Simulation summary

Compound & System & Method & Remark & Result \\
\hline
clean (111) surface of copper & Mo atom (bonded to 4 N) of intact adsorbed Mo(NtBu)2(NMe2)2, coverage 0.67 per nm² & r²SCAN ΔSCF on r²SCAN+rVV10 geometries & not checked against measurements; less sure for a transition metal in a compound & core-level Mo 3d5/2 binding-energy shift (relative to Mo bonded to 4 N in gaseous Mo(NtBu)2(NMe2)2, after adding the adsorbate-free surface's work function) -0.50 eV; initial-state part of the Mo 3d5/2 shift (relative to Mo bonded to 4 N in gaseous Mo(NtBu)2(NMe2)2, after adding the adsorbate-free surface's work function) 1.99 eV; final-state (screening) part of the Mo 3d5/2 shift (relative to Mo bonded to 4 N in gaseous Mo(NtBu)2(NMe2)2, after adding the adsorbate-free surface's work function) -2.49 eV \\
clean (110) surface of tungsten & Mo atom (in C12H30MoN4; bonded to 4 N, and to W of the surface) of reacted Mo(NtBu)2(NMe2)2 (split into C10H24MoN3 (on W) and C2H6N (on W)), coverage 0.67 per nm² & r²SCAN ΔSCF on r²SCAN+rVV10 geometries & not checked against measurements; other products may be lower; less sure for a transition metal in a compound & core-level Mo 3d5/2 binding-energy shift (relative to Mo bonded to 4 N in gaseous Mo(NtBu)2(NMe2)2, after adding the adsorbate-free surface's work function) -1.82 eV; initial-state part of the Mo 3d5/2 shift (relative to Mo bonded to 4 N in gaseous Mo(NtBu)2(NMe2)2, after adding the adsorbate-free surface's work function) 0.90 eV; final-state (screening) part of the Mo 3d5/2 shift (relative to Mo bonded to 4 N in gaseous Mo(NtBu)2(NMe2)2, after adding the adsorbate-free surface's work function) -2.72 eV \\
clean (110) surface of In$_{0.5}$Ga$_{0.5}$As & Mo atom (bonded to 2 O and 2 Cl, and to As of the surface) of intact adsorbed MoO2Cl2, coverage 0.69 per nm² & HSE06 ΔSCF on r²SCAN+rVV10 geometries & not checked against measurements; the alloy is an ordered stand-in; less sure, as electrons probably drifted into a level that the hole pulls down; less sure for a transition metal in a compound & chemical shift of the molybdenum 3d5/2 binding energy relative to Mo with 2 O and 2 Cl neighbours in MoO$_{2}$Cl$_{2}$ vapour -3.65 eV \\